With RPBE//r2SCAN+rVV10, we obtain for the reaction H2O(g) → O(surface) + H2(g) on Ge(100)-p(2×2) + 6.3 O/nm², adsorbed on the bare buckled-dimer surface (1.28 nm² cell) (remark: r2SCAN+rVV10 missed its lab check on metals; a rebuilt layer, which a real surface needn't reach) a mean reaction energy (from zero up to this coverage) of -0.01 eV.
Calculations on a Cl atom (bonded to Ta) of intact adsorbed TaCl5 on adsorbate-free Cu (111) facet (coverage 1.14 per nm²) with PBEsol ΔSCF on r2SCAN+rVV10 geometries (remark: not checked against measurements; a charge-transfer final state, so the main line may lie higher) yield a core-level Cl 2p3/2 binding-energy shift (relative to Cl bonded to Ta in gaseous TaCl5, 2.27 Å from its heavy neighbour, after adding the adsorbate-free surface's work function) of -3.23 eV.
With HSE, we obtain for monoclinic HfO2 (space group P21/c) with 75% Zr on the cation sublattice, the dopants stacked plane by plane in adjacent cation planes perpendicular to the c axis of the polar phase (stress-free, Zr24Hf8O64 cell) (remark: not checked against measurements) a mean optical permittivity of 4.45.
With PBEsol ΔSCF on r2SCAN+rVV10 geometries, we obtain for a C atom (bonded to 2 H and C, and to Ti of the surface; one of 2 alike) of intact adsorbed C2H4 on bare TiN(100) (coverage 0.86 per nm²) (remark: its lab check passed, but had no case like this) a core-level C 1s binding energy (from the Fermi level, calibrated to one measured line) of 284.66 eV.
With scalar-relativistic r2SCAN, we obtain for an isolated pair of neutral S and Ca atoms (lowest electronic state found, positive if the Ca end is positive) a dipole moment (1 Å apart) of 1.61 D, a dipole moment (1.1 Å apart) of 1.73 D, a dipole moment (1.2 Å apart) of 1.29 D, a dipole moment (1.3 Å apart) of -0.78 D, a dipole moment (1.4 Å apart) of 0.90 D and a dipole moment (1.5 Å apart) of 1.82 D.
With r2SCAN+rVV10, we obtain for a C atom (in C2H6Ga; bonded to 3 H and Ga; one of 2 alike) of the adsorbed product of the step N-H* + GaMe3 → N-GaMe2* + CH4 on β-Si3N4(0001) termination carrying 6.0 NH2 + 6.0 NH per nm² (coverage 0.67 per nm²) (remark: the product may have lower forms) a bond length C-H of 1.09 Å, a bond length C-Ga of 1.96 Å and a height above the adsorbate-free surface's top heavy atom of 2.8 Å.
With r2SCAN+rVV10, we obtain for P21/c ZrO2 with 6.25% of the cations replaced by La, charge-balanced by O vacancies at 1.56% site concentration (clamped to the polar phase's (001) plane at +3% biaxial strain, in its own lowest orientation, one quasi-random Zr30La2O63 cell) (remark: not checked against measurements) a mean static permittivity (at fixed strain) of 21.2, a static permittivity normal to the film (at fixed strain, with its long axis in the film's plane and its twofold axis in the film's plane) of 23.5, a mean optical permittivity of 4.82, a lowest principal static permittivity (at fixed strain) of 18.1, a middle principal static permittivity (at fixed strain) of 22.0 and a highest principal static permittivity (at fixed strain) of 23.5.
With rev-vdW-DF2, we obtain for Co(iPr-amd)2 adsorbed on Si-terminated CoSi2(111) precovered with 5.4 Cl per nm² (1.49 nm² cell, iPr-amd: N,N'-diisopropylacetamidinate) (remark: this method missed its lab check on clean surfaces; includes a transfer of charge that depends on the cell, and is probably overstated; it binds differently on the clean surface) a change in adsorption energy from the clean surface (positive if weaker) of 0.50 eV.
Calculations on one palladium atom on free-standing graphene with a six-atom hole (one ring) whose 6 rim atoms are replaced by oxygen (where it lands) with r2SCAN+rVV10 (remark: this method missed its lab check) yield a distance from the sheet's mid-plane of 2.09 Å.
Calculations on gaseous SiClBr2 (name: dibromochlorosilyl radical) with ωB97X-D3(BJ) yield a harmonic wavenumber (mode 1 of 6 in ascending order) of 110 cm-1, a harmonic wavenumber (mode 2 of 6 in ascending order) of 133 cm-1, a harmonic wavenumber (mode 3 of 6 in ascending order) of 192 cm-1, a harmonic wavenumber (mode 4 of 6 in ascending order) of 387 cm-1, a harmonic wavenumber (mode 5 of 6 in ascending order) of 493 cm-1 and a harmonic wavenumber (mode 6 of 6 in ascending order) of 578 cm-1.
Calculations on the gas-phase ion-pair formation e⁻ + i-C3F7OCH3 → (CF3)2CFOCH2⁺ + H⁻ + e⁻ (parent molecule: heptafluoroisopropyl methyl ether) with PBE0-D3(BJ)//ωB97X-D3(BJ) (remark: not checked against measurements) yield a thermochemical threshold energy at 0 K of 11.52 eV.
Calculations on gaseous NbO(NH2)3 with PBE0-D3(BJ) yield a Nb-O distance (centre to ligand) of 1.689 Å, a Nb-N distance (centre to ligand) of 1.987 Å, an intrinsic atomic orbital charge on the central Nb of 1.59 e and a Bader charge on the central Nb of 2.57 e.
Calculations on the mean line of the regular O atoms inside the amorphous SiO2 in a stack of amorphous ZrO2 on amorphous SiO2 with r2SCAN ΔSCF on HSE06 geometries (remark: one small model of the interface; includes this model's interface dipole) yield a core-level O 1s binding energy (from the valence band maximum of amorphous ZrO2, calibrated to one measured line) of 530.02 eV.
Calculations on Si (Fd-3m) with Pb on 1.56% of the Si sites (7.7×10²⁰ cm⁻³) (periodic array of neutral dopants, at the undoped r2SCAN lattice, no spin-orbit coupling) with r²SCAN (remark: not checked against measurements) yield a shift of the valence band edge on doping (aligned at the host's cores) of 0.065 eV, a spectral weight kept by the valence band edge of 94 %, a share of the valence band edge on Pb of 5.3 %, a shift of the conduction band edge on doping (aligned at the host's cores) of -0.007 eV, a spectral weight kept by the conduction band edge of 96 % and a share of the conduction band edge on Pb of 2.5 %.
Calculations on the gas-phase dissociative ionization e⁻ + W(O)Me → WO⁺ + CH3 + 2 e⁻ with ωB97M-V//ωB97X-D3(BJ) (remark: not checked against measurements) yield a thermochemical threshold energy at 0 K of 10.74 eV.
With HSE06 ΔSCF on r2SCAN+rVV10 geometries, we obtain for an F atom (bonded to C, and to Al of the surface) of intact adsorbed octafluorocyclobutane on bare (0001) surface of α-Al2O3 (coverage 0.73 per nm²) (remark: its lab check passed, but had no case like this; less sure, as electrons probably drifted into a level that the hole pulls down) a core-level F 1s binding energy (from the vacuum level of the adsorbate-free surface, calibrated to one measured line) of 694.97 eV.